First-principles data

PET-OMat-S (machine-learned potential) run on barium lanthanum ruthenium oxide Ba2LaRuO6 in R-3, [11-20] axis strained uniaxially by +1% (remark: not the ground state) finished: min. optical phonon freq. at Γ (imag. as negative) = 27.20 cm^-1
vdW-DF3-opt1 run on As4Se3 in R-3m, under 3 GPa pressure finished: min. optical phonon freq. at Γ (imag. as negative) = 50.45 cm^-1
DFT-PBEsol run on magnesium cadmium zinc oxide MgCd2Zn2O5 in Imm2 finished: min. optical phonon freq. at Γ (imag. as negative) = 48.89 cm^-1
DFT-r2SCAN run on tetragonal CaWO4, under 12 GPa pressure finished: min. optical phonon freq. at Γ (imag. as negative) = 80.27 cm^-1
DFT-PBEsol run on Bi4Se3O4 in Amm2, -3.6% (010) biaxial strain, out-of-plane dimension fixed finished: min. optical phonon freq. at Γ (imag. as negative) = 29.19 cm^-1
PET-OMAD-S (machine-learned potential) run on MoPt in Pmma finished: min. optical phonon freq. at Γ (imag. as negative) = 95.49 cm^-1
DFT-PBEsol run on magnesium zinc telluride Mg4ZnTe5 in I-4m2 finished: min. optical phonon freq. at Γ (imag. as negative) = 34.73 cm^-1, ε∞ (isotropic average) = 6.197, mean phonon thermal conductivity κph at a temperature of 300 K = 6.771 W m⁻¹ K⁻¹, in-plane (⊥ c) lattice thermal conductivity at 300 K = 7.511 W m⁻¹ K⁻¹, mean phonon thermal conductivity κph at 300 K, excluding phonon-isotope scattering = 6.944 W m⁻¹ K⁻¹, n_avg (long-wavelength limit, mean over directions) = 2.489
DFT-PBEsol run on Mg2STe in P3m1 finished: min. optical phonon freq. at Γ (imag. as negative) = 27.78 cm^-1
DFT-HSE06 run on cadmium iridium germanide CdIr2Ge2 in I4/mmm finished: min. optical phonon freq. at Γ (imag. as negative) = 44.25 cm^-1
DFT-PBEsol run on LuMoO4Cl in P-1 finished: min. optical phonon freq. at Γ (imag. as negative) = 60.08 cm^-1, ε∞ (isotropic average) = 3.899, n_avg (long-wavelength limit, mean over directions) = 1.974
DFT-r2SCAN run on intermetallic MgMnSn in P4/nmm finished: min. optical phonon freq. at Γ (imag. as negative) = 79.22 cm^-1
DFT-PBEsol run on intermetallic ZrRh2Au in P4/mmm, in the ZrRh2Cu lattice finished: min. optical phonon freq. at Γ (imag. as negative) = 151.0 cm^-1
PET-OMat-S (machine-learned potential) run on intermetallic ZrRuPdGa in I-4m2 finished: min. optical phonon freq. at Γ (imag. as negative) = 127.5 cm^-1
DFT-HSE06 run on MnZn5 in Cmmm finished: min. optical phonon freq. at Γ (imag. as negative) = 108.2 cm^-1
DFT-PBEsol run on Pb2CaAsBr2Cl in P4/mmm, in the Pb2CaSbBr2Cl lattice finished: min. optical phonon freq. at Γ (imag. as negative) = -66.38 cm^-1
DFT-HSE06 run on intermetallic Ti2VMo2 in R-3m finished: min. optical phonon freq. at Γ (imag. as negative) = 185.6 cm^-1
PET-OMat-S (machine-learned potential) run on InAlPSb in R3m, in the InAlAsSb lattice finished: min. optical phonon freq. at Γ (imag. as negative) = 37.84 cm^-1
DFT-PBEsol run on sodium magnesium tin selenide Na2MgSnSe4 in I-4 finished: min. optical phonon freq. at Γ (imag. as negative) = 49.87 cm^-1, ε∞ (isotropic average) = 5.193, n_avg (long-wavelength limit, mean over directions) = 2.279, optical birefringence (extraordinary minus ordinary) = 0.005
MACE-MPA-0 (machine-learned potential) run on intermetallic Sr2AgZn in Fm-3m finished: min. optical phonon freq. at Γ (imag. as negative) = 51.44 cm^-1
DFT-PBEsol run on KNO2 in Amm2 finished: min. optical phonon freq. at Γ (imag. as negative) = -40.89 cm^-1
PET-OMat-S (machine-learned potential) run on intermetallic Ca2Rh3Co in R-3m finished: min. optical phonon freq. at Γ (imag. as negative) = 86.65 cm^-1
DFT-HSE06 run on niobium titanium silicide NbTiSi in I4/mmm, in the ZrTiSi lattice finished: min. optical phonon freq. at Γ (imag. as negative) = 98.18 cm^-1
MACE-MPA-0 (machine-learned potential) run on titanium molybdenum silicide TiMo5Si4 in P4/mmm finished: min. optical phonon freq. at Γ (imag. as negative) = 52.64 cm^-1
DFT-PBEsol run on Ag2GeO3 in Cc finished: min. optical phonon freq. at Γ (imag. as negative) = 26.70 cm^-1